trigonal GaAl2AsSb2 [#156] was studied in AM05, where its E_form equals -0.2 eV atom⁻¹.